At the PBEsol level, PdCu [Pmmn, No. 59] shows a K0 of 185 GPa.